Computed values

Calculations on ZrSbAs (space group #10) with r2SCAN+rVV10 yield an E_form of -0.8 eV per atom.
With r2SCAN, we obtain for MnCo2Ir (space group #47) an E_form of -0.1 eV per atom.
With r2SCAN, we obtain for WMo3N6 (space group #162) an E_form of -0.1 eV per atom.
Calculations on Ga2RuO6 (space group P-31m) with r2SCAN yield an E_form of -1.4 eV per atom.
With r2SCAN, we obtain for Pd6B (space group #12) (treated as non-magnetic) an E_form of -0.2 eV per atom.
With r2SCAN+rVV10, we obtain for TbInZrS5 (space group #14) an E_form of -1.7 eV per atom.
With r2SCAN+rVV10, we obtain for Zr(CO3)2 (space group P42/nmc) an E_form of -2.1 eV per atom.
Calculations on ZnAl2B2ON4 (space group #4) with r2SCAN yield an E_form of -1.4 eV per atom.
Calculations on MgWSe4 (space group I-4) with r2SCAN+rVV10 yield an E_form of -0.5 eV per atom.
With r2SCANh, we obtain for Cr2TcO6 (space group #162) an E_form of -2.0 eV per atom.
With r2SCAN, we obtain for Be2Al6O11 (space group P21) an E_form of -3.2 eV per atom.
Calculations on ZnTe (space group #58) with r2SCAN+rVV10 yield an E_form of -0.5 eV per atom. In experiments on ZnTe (F-43m), the formation enthalpy is -28.5 kcal/mol (298 K).